Calculated properties

BiTeSe₄ (space group P1̄), Ge-for-Bi substitution (Ge_Bi), 1 in 6
functional: rVV10
lattice constant a: 4.026 Å
lattice constant b: 6.471 Å
lattice constant c: 6.973 Å
mean distance from the doped site to its 6 nearest neighbours: 2.673 Å
change in volume per atom: -1.669 %

MnFe₂Pt₈ (space group C2/m), (001) facet, 11.8 Å film
functional: r2SCAN
computed band gap: 0.00 eV

Ta₂GaC MAX phase, Lu-for-Ta substitution (Lu_Ta), 1 in 16
functional: r2SCAN
density of states within about 0.4 eV of the Fermi level: 0.328 states/eV per atom

Li₂MgTiO₄ (space group I4̄m2), (100) facet, 6.0 Å film
functional: r2SCAN+D3(BJ)-ATM
ionization energy: 5.78 eV

ordered Ga₀.₁₂₅Al₀.₈₇₅P (space group P3m1), neutral Al on the Ga site (Al_Ga), 64-atom cell, from the pure elements
functional: WC
remark: doubtful: it includes the strain energy of another functional's geometry
formation energy: -0.46 eV

KNa₃Ag₂SbBi (space group Pm)
functional: SevenNet-l3i5 (machine-learned potential)
bulk modulus: 22 GPa

Ta₈Pt (space group Fmmm), W-for-Ta substitution (W_Ta) (next to 8 Ta), 1 in 32
functional: SG4
density of states within about 0.4 eV of the Fermi level: 0.871 states/eV per atom

PbCdSnTe3 (space group P1), neutral Pb-on-Te antisite (next to 3 Cd, 2 Pb and 1 Sn), 36-atom cell, from the pure elements
functional: LDA
remark: doubtful: it includes the strain energy of another functional's geometry
formation energy: 1.42 eV

4Hc-TaSe2 (space group P63mc), Si substituting for Se (site 2 of 4), 3.12% Si
functional: HSE06
remark: doubtful: the cells may differ in a second way, such as a distortion that only some of them made, so their differences needn't come from the stated change
density of states within about 0.4 eV of the Fermi level: 0.466 states/eV per atom

RbAgO₂ (space group Pmmm), F-for-O substitution (F_O), 1 in 16
functional: r2SCAN
substitution energy: -1.67 eV

TiAl₂ (space group Pmmn), (010) facet, 9.4 Å film
functional: PBEsol
work function: 4.04 eV

Mn₂Pd₃Au₆ (space group C2/m)
functional: PBEsol
density of states within about 0.4 eV of the Fermi level: 0.392 states/eV per atom
spin polarisation near the Fermi level: -24.08 %
largest spin moment on one atom: 4.007 μB